crystal & system & method & remark & result \\
\hline
bare Ru(0001) surface & reaction [C4H9S]* + Al(iBu)3 → iBu* + [C4H9S]Al(iBu)2 (Al(iBu)3 = triisobutylaluminium) at a full inhibitor layer of butanethiol (bound by BuSH → C4H9S* + ½ H2; 5.7 per nm²), less one molecule per cell,, in-plane cell area 1.57 nm², pressure of the gas 10 Pa & transition-state theory on r2SCAN+rVV10 & not checked against measurements; a higher saddle may lie on the way; an inhibitor lifts off the surface, over an unknown barrier; an unconfirmed saddle; the separated products may be too high; with estimated vibrations & log10 of the site-normalized net reaction rate in s⁻¹ at 150 °C, with competing channels neglected -17.1; log10 of the site-normalized net reaction rate in s⁻¹ at 250 °C, with competing channels neglected -14.3; log10 of the site-normalized net reaction rate in s⁻¹ at 350 °C, with competing channels neglected -12.4 \\
amorphous HfO2 with 6.7 OH per nm² & reaction Hf(OiPr)4 → Hf(OiPr)3* + OiPr* (Hf(OiPr)4 = tetraisopropoxohafnium), 2.39 nm² cell, gas at 10 Pa & transition-state theory on ωB97M-V//r2SCAN+rVV10 & r2SCAN+rVV10 missed its lab check on sticking probabilities; one patch of a glass that a learned potential made; other bonds change too; the product can fall back, so it assumes a further step that takes 1 s; the saddle may be that of another motion; with estimated vibrations & log10 of the site-normalized net reaction rate in s⁻¹ at 150 °C, with competing channels neglected -8.3; log10 of the site-normalized net reaction rate in s⁻¹ at 250 °C, with competing channels neglected -6.7; log10 of the site-normalized net reaction rate in s⁻¹ at 350 °C, with competing channels neglected -5.7; log10 of the site-normalized net reaction rate in s⁻¹ at 450 °C, with competing channels neglected -5.0 \\
bare Cu(111) surface & reaction [C11H19O2]* + Ru(tmm)(CO)3 → [C11H19O2]Ru(tmm)(CO)2* + CO (Ru(tmm)(CO)3 = tricarbonyl(trimethylenemethane)ruthenium) at a full inhibitor layer of 2,2,6,6-tetramethyl-3,5-heptanedione (enol) (bound by Hthd → C11H19O2* + ½ H2; 1.3 per nm²), in-plane cell area 1.48 nm², pressure of the gas 10 Pa & transition-state theory on optB88-vdW//r2SCAN+rVV10 & not checked against measurements; from a constrained structure, not a true saddle; with estimated vibrations & log10 of the site-normalized net reaction rate in s⁻¹ at 150 °C, with competing channels neglected -17.2; log10 of the site-normalized net reaction rate in s⁻¹ at 250 °C, with competing channels neglected -14.1; log10 of the site-normalized net reaction rate in s⁻¹ at 350 °C, with competing channels neglected -12.0 \\
Si(100) (2×1) reconstructed surface with every dimer atom capped by one H & reaction MoO2Cl2 → MoOCl2* + O*, in-plane cell area 1.18 nm², pressure of the gas 10 Pa & transition-state theory on HSE06-D3(BJ)//r2SCAN+rVV10 & r2SCAN+rVV10 missed its lab check on sticking probabilities; a lower, reacted state exists; a spin crossing wasn't calculated; a structure isn't fully relaxed; the path was followed in a higher electronic state; the product can fall back, so it assumes a further step that takes 1 s; with estimated vibrations & log10 of the site-normalized net reaction rate in s⁻¹ at 150 °C, with competing channels neglected -7.3; log10 of the site-normalized net reaction rate in s⁻¹ at 250 °C, with competing channels neglected -6.0; log10 of the site-normalized net reaction rate in s⁻¹ at 350 °C, with competing channels neglected -5.0; log10 of the site-normalized net reaction rate in s⁻¹ at 450 °C, with competing channels neglected -4.3 \\
β-Si3N4(0001) with 6.0 OH and 6.0 NH per nm², carrying the product of O-H* + Ru(PhEt)(Et-chd) → O-Ru(PhEt)(Et-chd·H)* & reaction Ru(PhEt)(Et-chd·H)* + H2 → RuH(PhEt)(Et-chd·H)* + H* (with that H on an atom that held the fragment), in-plane cell area 1.50 nm², pressure of the gas 10 Pa & transition-state theory on r2SCAN+rVV10 & not checked against measurements; a by-product's leaving isn't counted; a lower path may exist; a product has no bond to the surface, and might desorb; other bonds change too; the product can fall back, so it assumes a further step that takes 1 s; the slab has a lower form; with estimated vibrations & log10 of the site-normalized net reaction rate in s⁻¹ at 150 °C, with competing channels neglected -7.3; log10 of the site-normalized net reaction rate in s⁻¹ at 250 °C, with competing channels neglected -5.3; log10 of the site-normalized net reaction rate in s⁻¹ at 350 °C, with competing channels neglected -5.0; log10 of the site-normalized net reaction rate in s⁻¹ at 450 °C, with competing channels neglected -5.8 \\
a-SiO$_{2}$ (4.1 OH/nm²) & reaction [C2H3O2]* + CoCp(CO)2 → [C2H3O2]Co(C5H5)(CO)* + CO (CoCp(CO)2 = dicarbonyl(cyclopentadienyl)cobalt) at a full inhibitor layer of acetic acid (bound by AcOH + OH* → C2H3O2* + H2O; 3.4 per nm²), in-plane cell area 1.45 nm², pressure of the gas 10 Pa & transition-state theory on ωB97M-V//r2SCAN+rVV10 & not checked against measurements; an unconfirmed saddle; its electronic state is in doubt; one patch of a glass that a learned potential made; the slab has a lower form; with estimated vibrations & log10 of the site-normalized net reaction rate in s⁻¹ at 150 °C, with competing channels neglected -12.1; log10 of the site-normalized net reaction rate in s⁻¹ at 250 °C, with competing channels neglected -9.8; log10 of the site-normalized net reaction rate in s⁻¹ at 350 °C, with competing channels neglected -8.3 \\
disordered RuO$_{2}$ layer on Ru(0001), with 3.8 OH per nm² (a model of ruthenium's native oxide) & reaction O-H* + Ru(tmm)(CO)3 → O-Ru(CO)3(tmm·H)* (Ru(tmm)(CO)3 = tricarbonyl(trimethylenemethane)ruthenium) at a full inhibitor layer of acetylacetone (enol) (bound by Hacac + OH* → C5H7O2* + H2O; 2.5 per nm²), in-plane cell area 1.57 nm², pressure of the gas 10 Pa & transition-state theory on rev-vdW-DF2//r2SCAN+rVV10 & not checked against measurements; its electronic state is in doubt; one patch of a glass that a learned potential made; the product can fall back, so it assumes a further step that takes 1 s; with estimated vibrations & log10 of the site-normalized net reaction rate in s⁻¹ at 150 °C, with competing channels neglected -21.5; log10 of the site-normalized net reaction rate in s⁻¹ at 250 °C, with competing channels neglected -20.1; log10 of the site-normalized net reaction rate in s⁻¹ at 350 °C, with competing channels neglected -19.1 \\
clean (100) surface of TiN & reaction Si2Cl6 → SiCl3* + SiCl3* at a full inhibitor layer of butanethiol (bound by BuSH → C4H9S* + ½ H2; 5.6 per nm²), in-plane cell area 1.78 nm², pressure of the gas 10 Pa & transition-state theory on rev-vdW-DF2//r2SCAN+rVV10 & not checked against measurements; from a constrained structure, not a true saddle; the final products' energy is unknown; the inhibitors move aside, over an unknown barrier; the reference layer relaxed to a lower form; with estimated vibrations & log10 of the site-normalized net reaction rate in s⁻¹ at 250 °C, with competing channels neglected -59.1; log10 of the site-normalized net reaction rate in s⁻¹ at 400 °C, with competing channels neglected -46.3; log10 of the site-normalized net reaction rate in s⁻¹ at 550 °C, with competing channels neglected -38.0 \\
bare W(110) & reaction [C2H5O]* + MoF6 → F* + [C2H5O]MoF5* at a full inhibitor layer of ethanol (bound by EtOH → C2H5O* + ½ H2; 6.7 per nm²), less one molecule per cell,, 1.48 nm² cell, gas at 10 Pa & transition-state theory on rev-vdW-DF2//r2SCAN+rVV10 & not checked against measurements; each molecule is taken to wait as the bound ion; from a constrained structure, not a true saddle; other bonds change too; the adsorbed precursor is ionized, so this holds only at about one per cell; the reference layer relaxed to a lower form; the top is only an upper limit; the top may be a constrained point on the way into the layer; with estimated vibrations & log10 of the site-normalized net reaction rate in s⁻¹ at 250 °C, with competing channels neglected 0.9; log10 of the site-normalized net reaction rate in s⁻¹ at 400 °C, with competing channels neglected 2.8; log10 of the site-normalized net reaction rate in s⁻¹ at 550 °C, with competing channels neglected 0.8 \\
amorphous Si2N2O with 1.7 NH2, 3.4 OH and 3.4 NH per nm² & reaction N-H* + Hf(NMe2)4 → N-Hf(NMe2)3* + HNMe2 (Hf(NMe2)4 = tetrakis(dimethylamido)hafnium) at a full inhibitor layer of (dimethylamino)trimethylsilane (bound by SiMe3(NMe2) + H* → SiC3H9* + C2H7N; 2.5 per nm²), 1.18 nm² cell, gas at 10 Pa & transition-state theory on rev-vdW-DF2//r2SCAN+rVV10 & not checked against measurements; its edge-sharing tetrahedra may be unusually reactive; one patch of a glass that a learned potential made; the slab has a lower form; with estimated vibrations & log10 of the site-normalized net reaction rate in s⁻¹ at 150 °C, with competing channels neglected -29.7; log10 of the site-normalized net reaction rate in s⁻¹ at 250 °C, with competing channels neglected -25.7; log10 of the site-normalized net reaction rate in s⁻¹ at 350 °C, with competing channels neglected -23.1 \\
bare Pt(111) surface & reaction C5H14NSi* → CH2* + C4H12NSi* at a full inhibitor layer of (dimethylamino)trimethylsilane (bound by SiMe3(NMe2) → SiC5H14N* + ½ H2; 1.8 per nm²), cell footprint 1.67 nm² & transition-state theory on optB88-vdW//r2SCAN+rVV10 & r2SCAN+rVV10 missed its lab check on layers' densities and losses; faster ways of decomposing weren't searched; the product can fall back, so it assumes a further step that takes 1 s; the products may lie far above their lowest places; with estimated vibrations & log10 of the site-normalized net reaction rate in s⁻¹ at 150 °C, with competing channels neglected -1.1; log10 of the site-normalized net reaction rate in s⁻¹ at 250 °C, with competing channels neglected -1.0; log10 of the site-normalized net reaction rate in s⁻¹ at 350 °C, with competing channels neglected -0.9; log10 of the site-normalized net reaction rate in s⁻¹ at 450 °C, with competing channels neglected -0.9 \\
bare Mo(110) surface & reaction Ru(tmm)(CO)3 → Ru(tmm)(CO)2* + CO* (Ru(tmm)(CO)3 = tricarbonyl(trimethylenemethane)ruthenium) at a full inhibitor layer of bis(dimethylamino)dimethylsilane (bound by SiMe2(NMe2)2 → SiC6H17N2* + ½ H2; 2.0 per nm²), in-plane cell area 1.54 nm², pressure of the gas 10 Pa & transition-state theory on r2SCAN+rVV10 & not checked against measurements; from a constrained structure, not a true saddle; the inhibitors move aside, over an unknown barrier; the rate leaves out the wait in a deeper state, so may be far too fast; the top may be a constrained point on the way into the layer; with estimated vibrations & log10 of the site-normalized net reaction rate in s⁻¹ at 150 °C, with competing channels neglected 1.0; log10 of the site-normalized net reaction rate in s⁻¹ at 250 °C, with competing channels neglected 0.4; log10 of the site-normalized net reaction rate in s⁻¹ at 350 °C, with competing channels neglected -0.1 \\
bare Rh(111) & reaction Hf(NMe2)4 → C8H23HfN4* + H* (by C-H scission; Hf(NMe2)4 = tetrakis(dimethylamido)hafnium) at a full inhibitor layer of (dimethylamino)trimethylsilane (bound by SiMe3(NMe2) → SiC5H14N* + ½ H2; 2.0 per nm²), 0.99 nm² cell, gas at 10 Pa & transition-state theory on rev-vdW-DF2//r2SCAN+rVV10 & not checked against measurements; assumes that the H is carried off; its electronic state is in doubt; r2SCAN+rVV10's magnetism here may be an artefact; with estimated vibrations & log10 of the site-normalized net reaction rate in s⁻¹ at 150 °C, with competing channels neglected -6.2; log10 of the site-normalized net reaction rate in s⁻¹ at 250 °C, with competing channels neglected -6.3; log10 of the site-normalized net reaction rate in s⁻¹ at 350 °C, with competing channels neglected -6.4 \\
distorted cubic TaN(100), bare & reaction Ta(NMe2)5 → Ta(NMe2)4* + NMe2* (Ta(NMe2)5 = pentakis(dimethylamido)tantalum) at a full inhibitor layer of acetic acid (bound by AcOH → C2H3O2* + ½ H2; 5.2 per nm²), less one molecule per cell,, in-plane cell area 1.54 nm², pressure of the gas 10 Pa & transition-state theory on r2SCAN+rVV10 & not checked against measurements; a product has no bond to the surface, and might desorb; from a constrained structure, not a true saddle; its electronic state is in doubt; the ideal slab's distortion is peculiar to this cell; the product can fall back, so it assumes a further step that takes 1 s; with estimated vibrations & log10 of the site-normalized net reaction rate in s⁻¹ at 150 °C, with competing channels neglected -11.4; log10 of the site-normalized net reaction rate in s⁻¹ at 250 °C, with competing channels neglected -10.4; log10 of the site-normalized net reaction rate in s⁻¹ at 350 °C, with competing channels neglected -10.9 \\
pristine Si–Co–Si trilayer-terminated CoSi$_{2}$(111) & reaction [C5H14NSi]* + Ru(tmm)(CO)3 → [C5H14NSi]Ru(tmm)(CO)2* + CO (Ru(tmm)(CO)3 = tricarbonyl(trimethylenemethane)ruthenium) at a full inhibitor layer of (dimethylamino)trimethylsilane (bound by SiMe3(NMe2) → SiC5H14N* + H*; 2.7 per nm²), less one molecule per cell,, in-plane cell area 1.10 nm², pressure of the gas 10 Pa & transition-state theory on r2SCAN+rVV10 & not checked against measurements; from a constrained structure, not a true saddle; the final products' energy is unknown; with estimated vibrations & log10 of the site-normalized net reaction rate in s⁻¹ at 150 °C, with competing channels neglected -29.9; log10 of the site-normalized net reaction rate in s⁻¹ at 250 °C, with competing channels neglected -24.8; log10 of the site-normalized net reaction rate in s⁻¹ at 350 °C, with competing channels neglected -21.2 \\
amorphous Al2O3 with 7.2 OH per nm² & reaction O-[C4H12NSi]* + Mo(NtBu)2(NMe2)2 → O-Mo(NtBu)2(NMe2)* + [C4H12NSi]NMe2 (Mo(NtBu)2(NMe2)2 = bis(tert-butylimido)bis(dimethylamido)molybdenum) at a full inhibitor layer of bis(dimethylamino)dimethylsilane (bound by SiMe2(NMe2)2 + H* → SiC4H12N* + C2H7N; 1.8 per nm²), less one molecule per cell,, 1.11 nm² cell, gas at 10 Pa & transition-state theory on rev-vdW-DF2//r2SCAN+rVV10 & not checked against measurements; an unconfirmed saddle; crowded by its periodic images; one patch of a glass that a learned potential made; other bonds change too; the slab has a lower form; with estimated vibrations & log10 of the site-normalized net reaction rate in s⁻¹ at 150 °C, with competing channels neglected -15.2; log10 of the site-normalized net reaction rate in s⁻¹ at 250 °C, with competing channels neglected -13.5; log10 of the site-normalized net reaction rate in s⁻¹ at 350 °C, with competing channels neglected -12.4 \\
Cu$_{2}$O(100) model of the Cu native oxide, with 5.6 bridging OH sites per nm² & reaction butanal → butanal* (bound by its C and its O, with one of the surface's OH pulled off it and onto the C), in-plane cell area 1.43 nm², pressure of the gas 10 Pa & transition-state theory on HSE06-D3(BJ)//r2SCAN+rVV10 & r2SCAN+rVV10 missed its lab check on sticking probabilities; the product can fall back, so it assumes a further step that takes 1 s & log10 of the site-normalized net reaction rate in s⁻¹ at 150 °C, with competing channels neglected -5.4; log10 of the site-normalized net reaction rate in s⁻¹ at 250 °C, with competing channels neglected -6.6; log10 of the site-normalized net reaction rate in s⁻¹ at 350 °C, with competing channels neglected -7.8; log10 of the site-normalized net reaction rate in s⁻¹ at 450 °C, with competing channels neglected -8.8 \\
wurtzite CoO(0001) with 5.7 bridging OH per nm² (a model of native cobalt oxide) & reaction O-H* + HfCp(NMe2)3 → O-Hf(NMe2)3* + CpH (HfCp(NMe2)3 = (cyclopentadienyl)tris(dimethylamido)hafnium), in-plane cell area 1.40 nm², pressure of the gas 10 Pa & transition-state theory on rev-vdW-DF2//r2SCAN+rVV10 & this method missed its lab check on sticking probabilities; a higher saddle may lie on the way; a lower path may exist; includes a rearrangement of the surface; this method nearly closes the oxide's gap; with estimated vibrations & log10 of the site-normalized net reaction rate in s⁻¹ at 150 °C, with competing channels neglected -2.1; log10 of the site-normalized net reaction rate in s⁻¹ at 250 °C, with competing channels neglected -2.9; log10 of the site-normalized net reaction rate in s⁻¹ at 350 °C, with competing channels neglected -3.5; log10 of the site-normalized net reaction rate in s⁻¹ at 450 °C, with competing channels neglected -3.8 \\
amorphous MoO$_{3}$ surface bearing 4.1 OH groups per square nanometer, a model of the native oxide on Mo metal & reaction O-H* + HfCl4 → O-HfCl3* + HCl at a full inhibitor layer of ethanol (bound by EtOH + OH* → C2H5O* + H2O; 3.4 per nm²), less one molecule per cell,, in-plane cell area 1.46 nm², pressure of the gas 10 Pa & transition-state theory on rev-vdW-DF2//r2SCAN+rVV10 & not checked against measurements; from a constrained structure, not a true saddle; one patch of a glass that a learned potential made; the products lie above the transition state; with estimated vibrations & log10 of the site-normalized net reaction rate in s⁻¹ at 150 °C, with competing channels neglected 0.2; log10 of the site-normalized net reaction rate in s⁻¹ at 250 °C, with competing channels neglected 2.4; log10 of the site-normalized net reaction rate in s⁻¹ at 350 °C, with competing channels neglected 2.4 \\
bare Ir(111) surface & reaction MoCl5 → MoCl4* + Cl* at a full inhibitor layer of (dimethylamino)trimethylsilane (bound by SiMe3(NMe2) → SiC5H14N* + ½ H2; 1.9 per nm²), less one molecule per cell,, in-plane cell area 1.59 nm², pressure of the gas 10 Pa & transition-state theory on optB88-vdW//r2SCAN+rVV10 & not checked against measurements; the product can fall back, so it assumes a further step that takes 1 s; with estimated vibrations & log10 of the site-normalized net reaction rate in s⁻¹ at 250 °C, with competing channels neglected 0.8; log10 of the site-normalized net reaction rate in s⁻¹ at 400 °C, with competing channels neglected 0.8; log10 of the site-normalized net reaction rate in s⁻¹ at 550 °C, with competing channels neglected 0.8 \\